Simulation summary

| compound | symmetry | case | theory | remark | largest local spin magnetic moment μ$_{spin}$ [μ_B] |
|---|---|---|---|---|---|
| Sr$_2$Fe$_2$OS$_2$F$_2$ | #139 | neutral point defect V$_{\mathrm{S}}$, 36-atom supercell | hybrid DFT (HSE06) | - | 3.382 |
| Mn$_3$FeP$_2$ | #6 | point defect Cu$_{\mathrm{Fe}}$, on 1 of 4 sublattice sites | r2SCAN+rVV10 | doubtful | 3.647 |